| Formula | Symmetry | Theory | Shear modulus [GPa] | Young's modulus [GPa] |
|---|---|---|---|---|
| ZrIn2Se3 | P2_1/m | r2SCAN+rVV10 | 12 | 31 |
| Y3P2S | Immm | r2SCAN meta-GGA | 66 | 159 |
| CuSc3O | Cmcm | r2SCAN meta-GGA | 54 | 140 |
| FeK2F5 | C2/m | r2SCAN+U | 23 | 57 |
| Zr3MgN4 | I4/mmm | r2SCAN meta-GGA | 173 | 419 |
| Ir3Zr5 | P6_122 | r2SCAN meta-GGA | 48 | 130 |
| ZnGdGe | P6_3/mmc | r2SCAN meta-GGA | 60 | 146 |
| Pt2Hf | Cmcm | r2SCAN meta-GGA | 61 | 168 |
| Ti4Ca4O11 | Pm | r2SCAN meta-GGA | 88 | 223 |
| ZrMn7Li16Te8O48 | R3 | r2SCAN+U | 113 | 272 |
| TiZnF6 | R-3 | r2SCAN meta-GGA | 29 | 59 |
| ZrHf4C5 | I4/m | r2SCAN meta-GGA | 189 | 450 |
| SbTe2Se6 | C2/m | r2SCAN+D4 | 13 | 35 |
| AgSbP2Te6 | R-3 | r2SCAN+rVV10 | 10 | 27 |
| Sn16Zn15AgSb32 | P-4 | DFT (PBEsol) | 22 | 56 |
| Li6UPd12 | R-3 | r2SCAN meta-GGA | 31 | 85 |
| MnPt5Ga | P4/mmm | r2SCAN meta-GGA | 76 | 201 |
| Nd3Ru2B2N3 | I4/mmm | r2SCAN meta-GGA | 83 | 217 |
| Hf5Sc3N8 | R-3m | DFT (PBEsol) | 187 | 451 |
| Fe2W Laves phase | - | r2SCAN meta-GGA | 120 | 307 |
| V2ZrO7 | Pa-3 | r2SCAN+U | 32 | 84 |
| Tl13Na4Rb6 | Im-3 | r2SCAN+rVV10 | 9 | 24 |
| BiSmS3 | Pnma | r2SCAN+rVV10 | 27 | 70 |
| Pd24Co7Zr | Pm-3m | r2SCAN meta-GGA | 55 | 150 |